Computed values

According to r2SCAN, ordered Mg0.5Cd0.5GeP1.5As0.5 [P1, No. 1] (+1.5% uniaxial strain along [010]) has a maximum first-shell bond length around arsenic of 2.653 angstrom and an average lateral strain of -0.523 %.
According to LAK, Nb3Rh [Pm-3n, No. 223] has an electronic DOS in a window of about ±0.2 eV centered on the Fermi energy of 0.545 states/eV per atom.
According to HSE06, Ta2GaC MAX phase (+2.4% uniaxial strain along [1-100]) has a V/N of 14.3 Å3/atom.
According to PBEsol, zirconium disulfide (ZrS2) [C2/m, No. 12] has a V/N of 22.1 Å3/atom.
At the HSE06 level, RbCO3 [R-3c, No. 167] (-2.4% biaxial strain in the (11-20) plane) (remark: doubtful: the average over energy may be far from the value at the Fermi level itself, and can even change the other way) shows an electronic DOS in a window of about ±0.2 eV centered on the Fermi energy of 1.079 states/eV per atom.
According to PBEsol, BiFeB2O6 [R-3, No. 148] (remark: not the ground state) has a lowest zone-centre optic mode frequency (negative when imaginary) of 112.5 cm⁻¹.
At the PBEsol level, α-quartz silica (remark: doubtful) shows a directionally averaged linear coefficient of thermal expansion (CTE) at 300 K of 14.11 ppm/K. As measured, it has a linear thermal expansion coefficient of 14 10⁻⁶/K (quartz, 293 to 473 K).
According to rigid-ion Morse (force field), BaSr2O3 [Cmcm] has a Hill-averaged shear modulus GH of 32.85 GPa, a Young's modulus (Voigt–Reuss–Hill average) of 84.40 GPa, a largest normal-mode wavenumber at the simulation cell's Brillouin-zone center of 506.5 cm⁻¹, a ΔE_mix vs. P63/mmc BaO and P63/mmc SrO of 14.86 meV per atom, a polycrystalline Poisson's ratio ν (Hill average) of 0.284 and an isotropic aggregate VP of 4.482 km s⁻¹.
According to r2SCAN, ordered In0.5Al0.5P0.25Sb0.75 [P3m1, No. 156] has a V/N of 29.8 Å3/atom.
According to vdW-DF3-opt1, rock-salt cadmium selenide (at 0.5 GPa) has a calculated energy band gap of 0.00 eV. Experiment gives CdSe (phase not stated) at ambient pressure a band gap of 1.74 eV (bulk, direct).
According to PBEsol, Hf2NiIr [Fm-3m, No. 225] has a V/N of 16.4 Å3/atom.
According to r²SCAN+D3(BJ)-ATM, stannite-type Cu2CdGeTe4 (+1.6% uniaxial strain along [001]) has a V/N of 28.4 Å3/atom.